First-principles data

At the DFT (r2SCAN) level, Li5Sr (space group P6/mmm, hexagonal) shows a ΔE_f of 0.0 eV per atom. At the r2SCAN+rVV10 level, AgBi2S3Br (space group P21/m) shows a computed band-gap energy of 1.3 eV. At the r2SCAN's bands fitted to HSE06's (with spin-orbit coupling) level, GaN2P (space group Cc, monoclinic) shows a bandgap of the input band structure (HSE06 with SOC) of 2.97 eV. At the hybrid DFT (HSE06) level, MgCdSn2O6 (space group R3) shows a computed minimum direct energy gap of 3.34 eV, a D_calc of 6.62 g/cm³ and a formation energy with respect to competing phases of 41 meV per atom. According to r2SCAN+rVV10, Ta4PTe4 (space group P4/mcc) has a ΔE_f of -0.5 eV per atom. According to DFT (r2SCAN), Hg3O8V2 (space group P21/c, monoclinic) has a pressure dependence of the mean index of refraction d⟨n⟩/dP of 30.48 10⁻³ per GPa, a maximum stress-optic coefficient of 34.22 per TPa, a maximum acousto-optic figure of merit M_2 for longitudinal waves of 61.95 10⁻¹⁵ s³/kg and a maximum Brillouin figure of merit n⁷p²/(ρv) of 834.5 10⁻⁹ m² s/kg. According to r2SCAN, from the Fermi surface, LiLuPd2 (space group P4/mmm, tetragonal) has an average unscreened plasma frequency of 4.21 eV. At the DFT (r2SCAN) level, Mo2O15Te2W (space group P1, triclinic) (without spin polarization) shows a ΔE_f of -1.6 eV per atom. According to hybrid DFT (HSE06), AgLuS2 (space group I41md, tetragonal) has a computed minimum direct energy gap of 3.29 eV. At the DFT-LDA level, Cl6Li3P (space group R3, rhombohedral) shows a TDDFT absorption depth at 30.4 nm of 487.9 nm, a TDDFT absorption depth at 58.4 nm of 15.7 nm, a 30.4 nm reflectivity calculated with time-dependent DFT of 0.16 %, a 58.4 nm reflectivity calculated with time-dependent DFT of 5.4 % and an absorption length ratio L_abs(30.4 nm)/L_abs(58.4 nm) of 31.1. According to HSE06, of the electrons alone, at long wavelengths, BiCFN2 (space group Pmmm, orthorhombic) has an optical anisotropy Δn of 1.096 and a refractive index (RI) of 2.170. At the Boltzmann equation in PET-MAD, on a structure that the potential relaxed and DFT didn't level, Co2O6Te (space group P-31m, trigonal) (temperature: 300) shows a fractional contribution of the wave-like channel to κ_ph at T = 300 K from the BTE using a machine-learning potential (MLP) of 1 %, a four-phonon scattering fraction for heat-carrying phonons at 300 K (BTE, MLIP) of 2 % and a phonon mean-free-path at a normalised accumulated thermal conductivity of 0.5 at 300 K (Peierls–Boltzmann equation, ML interatomic potential) of 77.2 nm.